DFT results

crystal	space group	case	method	remark	result	experiment
Ba2MgF6	P-3m1	-	GGA-PBEsol	-	calculated widest gap near the Fermi level 7.430 eV; calculated gap between filled and empty levels 7.430 eV	-
ordered Ge$_{0.875}$Si$_{0.125}$	P-4m2	point defect Si$_\text{i}^{0}$, cell size N$_{atoms}$ = 32	mBJ	-	calculated widest gap near the Fermi level 0.530 eV; calculated gap between filled and empty levels 0.000 eV	-
GeTe	-	sheet	rev-vdW-DF2	-	calculated widest gap near the Fermi level 1.078 eV; calculated gap between filled and empty levels 1.078 eV	-
La$_2$HfZrO$_7$	Imma	point defect Hf$_\text{i}^{0}$, cell size N$_{atoms}$ = 44	DD-RSH-CAM	-	calculated widest gap near the Fermi level 3.461 eV; calculated gap between filled and empty levels 3.216 eV	-
quartz-type GeO$_2$	-	point defect Ir$_\text{Ge}$, substitution level 1/9	rSCAN	doubtful	calculated widest gap near the Fermi level 1.423 eV	undoped GeO2 (hexagonal, quartz type, P3121): band gap = 6.6 eV
Zn-kapellasite (H$_6$Cu$_3$ZnO$_6$Cl$_2$)	-	point defect V$_\text{O}^{0}$, cell size N$_{atoms}$ = 36	B3LYP	doubtful	calculated widest gap near the Fermi level 2.218 eV	-
polar orthorhombic ZrO$_2$	-	point defect Y$_\text{Zr}$, substitution level 1/8	r²SCAN	-	calculated widest gap near the Fermi level 3.877 eV; calculated gap between filled and empty levels 0.206 eV	undoped ZrO2 (phase not stated): band gap = 5.8 eV (indirect)
Cd7HgS4Se4	P1	neutral S vacancy (site 2 of 4), 32-atom cell	DFT-LDA	-	calculated widest gap near the Fermi level 1.022 eV; calculated gap between filled and empty levels 1.022 eV	-
Sc$_3$PdAg$_3$O$_8$	C2/m	point defect V$_\text{Sc}^{0}$ (site 1 of 2), cell size N$_{atoms}$ = 30	TPSSh	doubtful: the moment doesn't fit the electron count, so bands are partly filled on this k-mesh	calculated widest gap near the Fermi level 0.618 eV; calculated gap between filled and empty levels 0.000 eV; net spin moment of the cell 1.499 μB; largest spin moment on one atom 0.167 μB	-
Sr$_2$H$_2$BrI	P4mm	point defect Te$_\text{Br}$, substitution level 1/4	RS-DDH	-	calculated widest gap near the Fermi level 2.499 eV; calculated gap between filled and empty levels 1.812 eV; net spin moment of the cell 0.999 μB; largest spin moment on one atom 0.529 μB	-
CsMg$_2$Zn$_2$As$_3$	Pmmm	point defect V$_\text{Mg}^{0}$, cell size N$_{atoms}$ = 32	GGA-PBEsol	-	calculated widest gap near the Fermi level 0.630 eV; calculated gap between filled and empty levels 0.000 eV	-
ZnTe	P6422	Au substituting for Zn, 1 in 12	HSE	-	calculated widest gap near the Fermi level 0.976 eV; calculated gap between filled and empty levels 0.000 eV	undoped ZnTe (cubic, F-43m): band gap = 2.25 eV (300 K)
Li$_6$NCl$_3$	P-3m1	-	SCAN+rVV10	doubtful: the cell isn't fully relaxed	calculated widest gap near the Fermi level 2.537 eV; calculated gap between filled and empty levels 2.537 eV	-
InAl$_2$BP$_4$	R3m	-	HSE	-	calculated widest gap near the Fermi level 0.898 eV; calculated gap between filled and empty levels 0.898 eV	-
tetragonal SiS$_2$	I-42d	point defect Re$_\text{Si}$, substitution level 1/8	PBEsol+SOC	-	calculated widest gap near the Fermi level 1.050 eV; calculated gap between filled and empty levels 0.251 eV	-
YAlCO	R-3m	point defect Al$_\text{Y}^{0}$ (next to 6 O), cell size N$_{atoms}$ = 32	HSE	-	calculated widest gap near the Fermi level 1.146 eV; calculated gap between filled and empty levels 1.146 eV	-